Q: What does rev-vdW-DF2 give for C14H4Se12 (space group P2_1) (fixed C14H4S12 cell)?
A: The reciprocal of the direction-averaged inverse hole effective mass is 0.972 m₀.

Q: What does PBEsol give for Cd7BeS6Se2 (space group P3m1) (+2% biaxial strain in the (11-20) plane)?
A: The reciprocal of the direction-averaged inverse hole effective mass is 0.359 m₀, the total energy per atom referenced to zero strain is 5.046 meV atom⁻¹ and the ⟨σ∥⟩ (tension positive) is 1.789 GPa.

Q: What does r2SCAN give for KHgTlCl6 (space group P312) (remark: doubtful)?
A: The reciprocal of the direction-averaged inverse hole effective mass is 3.163 m₀.

Q: What does r2SCAN give for SrO (space group P6_3/mmc) (+2% (11-20) biaxial strain, out-of-plane dimension fixed)?
A: The reciprocal of the direction-averaged inverse hole effective mass is 0.857 m₀, the median of the optical transition energies is 8.691 eV, the total energy per atom referenced to zero strain is 8.743 meV atom⁻¹ and the ⟨σ∥⟩ (tension positive) is 4.198 GPa.

Task: estimate the rev-vdW-DF2 result for ordered W0.25Mo0.75Se2 (space group P-6m2).
Answer: reciprocal of the direction-averaged inverse hole effective mass 1.028 m₀

Q: What does r2SCAN give for NaGaS2 (space group I-42d) (on the lattice of AgGaS2) (remark: doubtful)?
A: The reciprocal of the direction-averaged inverse hole effective mass is 0.798 m₀.

Task: estimate the GLLB-SC result for PdS2Br6 (space group P-1) (at 8 GPa) (remark: doubtful).
Answer: reciprocal of the direction-averaged inverse hole effective mass 0.741 m₀

Q: What does PBEsol give for ordered Hf0.5Zr0.5O2 (space group Cmmm) (+0.75% shear deformation between [100] and [001])?
A: The reciprocal of the direction-averaged inverse hole effective mass is 1.944 m₀, the total energy per atom referenced to zero strain is 0.232 meV atom⁻¹ and the shear stress is 0.774 GPa.

Task: estimate the PBEsol result for YAlGeO5 (space group Pbam) (+3.38% shear deformation between [100] and [001]) (remark: doubtful).
Answer: reciprocal of the direction-averaged inverse hole effective mass 1.290 m₀

Q: What does EV93 give for RbNaZn3O4 (space group Cm) (remark: doubtful)?
A: The reciprocal of the direction-averaged inverse hole effective mass is 1.410 m₀.

Task: estimate the PBEsol result for LaMnSbO6 (space group P312) (remark: doubtful).
Answer: reciprocal of the direction-averaged inverse hole effective mass 4.474 m₀

Q: What does TPSS give for Cd7ZnS6Se2 (space group P3m1)?
A: The reciprocal of the direction-averaged inverse hole effective mass is 0.432 m₀.

Q: What does PBEsol give for MgCd3SSe3 (space group P3m1) (-4.5% biaxial strain in the (0001) plane, other dimensions held)?
A: The reciprocal of the direction-averaged inverse hole effective mass is 0.293 m₀, the total energy per atom referenced to zero strain is 45.84 meV atom⁻¹ and the ⟨σ∥⟩ (tension positive) is -6.481 GPa.

Task: estimate the MS1 result for C6H6BrN (space group P2_1/m) (at 3 GPa) (remark: doubtful).
Answer: reciprocal of the direction-averaged inverse hole effective mass 3.559 m₀

Task: estimate the r2SCAN result for KRb3Li4Te4 (space group I4mm) (-1% biaxial strain in the (001) plane) (remark: doubtful).
Answer: reciprocal of the direction-averaged inverse hole effective mass 0.832 m₀

Q: What does r2SCAN give for Au2MgSiS3Se (space group Cm)?
A: The reciprocal of the direction-averaged inverse hole effective mass is 0.479 m₀ and the median of the optical transition energies is 5.368 eV.

Task: estimate the rVV10 result for C26H12Se8 (space group P-1) (fixed C26H12S8 cell) (remark: doubtful).
Answer: reciprocal of the direction-averaged inverse hole effective mass 0.799 m₀

Task: estimate the r2SCAN result for CaGe2O5 (space group P-1).
Answer: reciprocal of the direction-averaged inverse hole effective mass 2.749 m₀ and median of the optical transition energies 10.60 eV

Q: What does HSE06+D3(BJ) give for C16H4F10N4 (space group P-1) (at 2 GPa) (remark: doubtful)?
A: The reciprocal of the direction-averaged inverse hole effective mass is 3.575 m₀.

Q: What does AM05 give for HgZn5S5Se (space group P3m1)?
A: The reciprocal of the direction-averaged inverse hole effective mass is 0.443 m₀ and the median of the optical transition energies is 5.557 eV.

Task: estimate the LAK result for Pb4SnSe2Te3 (space group Imm2) (remark: doubtful).
Answer: reciprocal of the direction-averaged inverse hole effective mass 0.394 m₀

Task: estimate the LDA result for ZnSb2O6 (space group C2/m) (on the lattice of ZnV2O6).
Answer: reciprocal of the direction-averaged inverse hole effective mass 1.143 m₀

Task: estimate the optPBE-vdW result for SnWO5 (space group C2) (+1% uniaxial strain along [010]).
Answer: reciprocal of the direction-averaged inverse hole effective mass 3.161 m₀

Task: estimate the rev-vdW-DF2 result for ordered RhI2.5Br0.5 (space group Cm) (remark: doubtful).
Answer: reciprocal of the direction-averaged inverse hole effective mass 2.503 m₀